Compound; Space group; Functional; Remark; Result
ScNi3Ga2; P-3m1, No. 164; DFT-r2SCAN; -; "Wulff-averaged surface energy 1.508 J/m^2; Wulff area fraction of the main facet family 51 %; equilibrium crystal shape (ECS) flatness 1.34; elongation of the equilibrium crystal shape 1; Wulff crystal sphericity 0.93; 5 nm particle formation energy -0.344 eV atom⁻¹"
wolframite-type MgWO4; -; DFT-r2SCAN; -; "Wulff-averaged surface energy 0.869 J/m^2; Wulff area fraction of the main facet family 23 %; equilibrium crystal shape (ECS) flatness 1.48; elongation of the equilibrium crystal shape 1.07; Wulff crystal sphericity 0.91; 5 nm particle formation energy -2.576 eV atom⁻¹"
Hf3As4; I-43d, No. 220; r²SCAN+rVV10; -; "Wulff-averaged surface energy 1.15 J/m^2; equilibrium crystal shape (ECS) flatness 1; elongation of the equilibrium crystal shape 1; Wulff crystal sphericity 0.981; 5 nm particle formation energy -0.765 eV atom⁻¹"
Sc3Bi2Te; P63/mmc, No. 194; DFT-r2SCAN; -; "Wulff-averaged surface energy 0.697 J/m^2; Wulff area fraction of the main facet family 52 %; equilibrium crystal shape (ECS) flatness 1; elongation of the equilibrium crystal shape 1.28; Wulff crystal sphericity 0.93; 5 nm particle formation energy -0.863 eV atom⁻¹"
InNbTeO5(TeO3); Pca21, No. 29; DFT-r2SCAN; with most of the surface rearranged; Wulff-averaged surface energy 0.87 J/m^2
Sr2Ir3O8; R-3m, No. 166; DFT-r2SCAN; -; "Wulff-averaged surface energy 1.07 J/m^2; equilibrium crystal shape (ECS) flatness 1.377; elongation of the equilibrium crystal shape 1; Wulff crystal sphericity 0.93; 5 nm particle formation energy -1.473 eV atom⁻¹"
MnO2; I4/m, No. 87; r²SCAN+U; -; "Wulff-averaged surface energy 1.16 J/m^2; Wulff area fraction of the main facet family 38 %; equilibrium crystal shape (ECS) flatness 1; elongation of the equilibrium crystal shape 1.63; Wulff crystal sphericity 0.90; 5 nm particle formation energy -1.720 eV atom⁻¹"
GaSn2Bi; R3m, No. 160; r²SCAN+rVV10; -; "Wulff-averaged surface energy 0.658 J/m^2; Wulff area fraction of the main facet family 31 %; equilibrium crystal shape (ECS) flatness 1; elongation of the equilibrium crystal shape 1.05; Wulff crystal sphericity 0.97; 5 nm particle formation energy 0.190 eV atom⁻¹"
NbSi; Pnma; DFT-r2SCAN; -; "Wulff-averaged surface energy 1.535 J/m^2; Wulff area fraction of the main facet family 44 %; equilibrium crystal shape (ECS) flatness 1.09; elongation of the equilibrium crystal shape 1.26; Wulff crystal sphericity 0.90; 5 nm particle formation energy -0.394 eV atom⁻¹"
MgCdZn2Te4; I-4, No. 82; r²SCAN+rVV10; -; "Wulff-averaged surface energy 0.42 J/m^2; Wulff area fraction of the main facet family 67 %; equilibrium crystal shape (ECS) flatness 1.01; elongation of the equilibrium crystal shape 1; Wulff crystal sphericity 0.90; 5 nm particle formation energy -0.535 eV atom⁻¹"
Mg2NbN3; C2/m, No. 12; DFT-r2SCAN; -; "Wulff-averaged surface energy 1.172 J/m^2; Wulff area fraction of the main facet family 66 %; equilibrium crystal shape (ECS) flatness 1.01; elongation of the equilibrium crystal shape 1; Wulff crystal sphericity 0.81; 5 nm particle formation energy -1.111 eV atom⁻¹"
Ba2ThS6; P42/nmc, No. 137; DFT-r2SCAN; -; "Wulff-averaged surface energy 0.365 J/m^2; Wulff area fraction of the main facet family 51 %; equilibrium crystal shape (ECS) flatness 1.82; elongation of the equilibrium crystal shape 1; Wulff crystal sphericity 0.81; 5 nm particle formation energy -1.834 eV atom⁻¹"
Nb5In2; I4/mmm, No. 139; DFT-r2SCAN; -; "Wulff-averaged surface energy 0.83 J/m^2; Wulff area fraction of the main facet family 66 %; equilibrium crystal shape (ECS) flatness 3.66; elongation of the equilibrium crystal shape 1; Wulff crystal sphericity 0.69; 5 nm particle formation energy 0.211 eV atom⁻¹"
ScTiO; P4/nmm, No. 129; DFT-r2SCAN; -; "Wulff-averaged surface energy 1.38 J/m^2; Wulff area fraction of the main facet family 46 %; equilibrium crystal shape (ECS) flatness 1.17; elongation of the equilibrium crystal shape 1; 5 nm particle formation energy -1.956 eV atom⁻¹"
Ni6GeSi; P4/mmm, No. 123; DFT-r2SCAN; -; "Wulff-averaged surface energy 2.118 J/m^2; equilibrium crystal shape (ECS) flatness 1.01; elongation of the equilibrium crystal shape 1; Wulff crystal sphericity 0.93; 5 nm particle formation energy -0.157 eV atom⁻¹"
MgHgZn2Se4; I-4, No. 82; r²SCAN+rVV10; -; "Wulff-averaged surface energy 0.50 J/m^2; Wulff area fraction of the main facet family 66 %; equilibrium crystal shape (ECS) flatness 1.011; elongation of the equilibrium crystal shape 1; Wulff crystal sphericity 0.90; 5 nm particle formation energy -0.720 eV atom⁻¹"